With HSE06 hybrid DFT, we obtain for TlAgMnCl5 in P-1 a size of the largest magnetic moment inside any manganese atomic sphere of 4.37 μB, a size of the largest magnetic moment inside any silver atomic sphere of 0.37 μB and a size of the largest magnetic moment inside any chlorine atomic sphere of 0.14 μB.

With HSE06 hybrid DFT, we obtain for Ba2La2Cu2Ti2O11 in P4/mmm a size of the largest magnetic moment inside any copper atomic sphere of 0.68 μB.

With HSE06 hybrid DFT, we obtain for C10H6Cd2Cl4CuN4O4 in C2/c a size of the largest magnetic moment inside any copper atomic sphere of 0.75 μB.

With HSE06 hybrid DFT, we obtain for α-Co<sub>2</sub>P<sub>2</sub>O<sub>7</sub> in P2<sub>1</sub>/c a size of the largest magnetic moment inside any cobalt atomic sphere of 2.66 μB.

With HSE06 hybrid DFT, we obtain for monoclinic Cu<sub>2</sub>AuF<sub>6</sub> in C2/c a size of the largest magnetic moment inside any copper atomic sphere of 0.79 μB and a size of the largest magnetic moment inside any gold atomic sphere of 0.60 μB.

With HSE06 hybrid DFT, we obtain for monoclinic Au<sub>3</sub>Sb<sub>2</sub>F<sub>18</sub> in P2<sub>1</sub>/c a size of the largest magnetic moment inside any gold atomic sphere of 0.62 μB.

Calculations on monoclinic Rb<sub>2</sub>TeF<sub>7</sub> in C2/c with HSE06 hybrid DFT yield a size of the largest magnetic moment inside any tellurium atomic sphere of 0.16 μB and a size of the largest magnetic moment inside any fluorine atomic sphere of 0.14 μB.

Calculations on tetragonal GeVO<sub>4</sub> in I4<sub>1</sub>md with HSE06 hybrid DFT yield a size of the largest magnetic moment inside any vanadium atomic sphere of 0.81 μB.